Computed values

Calculations on trigonal BaTa2O6(11-20) surface [P-31m, No. 162] (t_film = 10.7 Å) with BLYP (remark: doubtful: it includes the strain energy of another functional's geometry) yield a surface energy of 0.7 J/m2. With PBEsol, we obtain for tetragonal Zr2Ag3(110) surface [I4/mmm, No. 139] (t_film = 9.5 Å) a surface energy of 1.6 J/m2. Calculations on tetragonal Li2PbGeSe4(100) surface [I-42m, No. 121] (t_film = 3.4 Å) with r2SCAN yield a surface energy of 0.4 J/m2. Calculations on hexagonal NbRuGe(11-20) surface [P-6m2, No. 187] (t_film = 10.6 Å) with vdW-DF-cx (remark: doubtful: it includes the strain energy of another functional's geometry) yield a surface energy of 2.7 J/m2. Calculations on orthorhombic BaAg2SiSe2Te2(110) surface [Fmm2, No. 42] (t_film = 7.3 Å) with PBEsol+SOC (remark: doubtful: it includes the strain energy of another functional's geometry) yield a surface energy of 0.3 J/m2. With r2SCAN, we obtain for hexagonal YbNiAl(10-10) surface [P-62m, No. 189] (t_film = 17.1 Å) (remark: doubtful) a surface energy of 1.4 J/m2. With PBEsol, we obtain for the (11-20) surface of SrNiCu2 [R3m] (6.2 Å film) a surface energy of 1.3 J/m2. With EAM (force field), we obtain for the (100) surface of Pt5Ag6 [C2/m] (9.1 Å film) a surface energy of 2.0 J/m2. With HSE06, we obtain for rhombohedral TiV2C2(11-20) surface [R-3m, No. 166] (t_film = 8.8 Å) (remark: doubtful: it includes the strain energy of another functional's geometry) a surface energy of 3.6 J/m2. Calculations on trigonal Ba2NH(11-20) surface [P-3m1, No. 164] (t_film = 7.7 Å) with LDA (remark: doubtful: it includes the strain energy of another functional's geometry) yield a surface energy of 0.6 J/m2. With EAM (force field), we obtain for the (100) surface of Zr8Au [I4/mmm] (19.1 Å film) a surface energy of 1.5 J/m2. With LDA, we obtain for monoclinic BaRu2O8(110) surface [C2/m, No. 12] (t_film = 14.1 Å) (remark: doubtful: it includes the strain energy of another functional's geometry) a surface energy of 0.2 J/m2. With r2SCAN, we obtain for the (010) surface of orthorhombic-I ZrO2 [Pbca] (10.0 Å film) a surface energy of 1.9 J/m2. When ZrO2 (phase not stated) is measured, the mean surface energy is 0.6 J/m². Calculations on hexagonal FeAl6Ge2(10-10) surface [P-62m, No. 189] (t_film = 17.5 Å) with HSE12 (remark: doubtful: it includes the strain energy of another functional's geometry) yield a surface energy of 0.7 J/m2. Calculations on tetragonal In2Al3Sb5(100) surface [I-4m2, No. 119] (t_film = 8.9 Å) with PET-MAD-S 1.6 (machine-learned potential) yield a surface energy of 0.6 J/m2. Calculations on cubic DyCd(110) surface [Pm-3m, No. 221] (t_film = 5.3 Å) with PBEsol+SOC yield a surface energy of 1.0 J/m2. With r2SCAN, we obtain for tetragonal VNiGa(110) surface [I4mm, No. 107] (t_film = 15.1 Å) a surface energy of 2.0 J/m2. With PBEsol, we obtain for orthorhombic Ca2Pt2Ge(100) surface [Fdd2, No. 43] (t_film = 7.3 Å) a surface energy of 1.3 J/m2. With r2SCAN, we obtain for orthorhombic IrAgGe2(100) surface [Pmn21, No. 31] (t_film = 3.7 Å) (remark: doubtful: it includes the strain energy of another functional's geometry) a surface energy of 0.9 J/m2. With r2SCAN+SOC, we obtain for tetragonal Hf2TiNbN4(100) surface [I-4m2, No. 119] (t_film = 11.0 Å) (remark: doubtful: it includes the strain energy of another functional's geometry) a surface energy of 1.5 J/m2. Calculations on cubic CuAuSn(110) surface [F-43m, No. 216] (t_film = 8.6 Å) with PET-MAD-S 1.6 (machine-learned potential) yield a surface energy of 0.9 J/m2. Calculations on trigonal SrMgAu2Ge2(11-20) surface [P-3m1, No. 164] (t_film = 8.9 Å) with TM (remark: doubtful: it includes the strain energy of another functional's geometry) yield a surface energy of 1.0 J/m2. Calculations on the (101) surface of La2Zr2O5Te2 [I4/mmm] (4.1 Å film) with r2SCAN+D3(BJ)-ATM yield a surface energy of 0.8 J/m2. Calculations on the (001) surface of Ti3MoIr [Cmcm] (8.8 Å film) with r2SCAN yield a surface energy of 2.3 J/m2.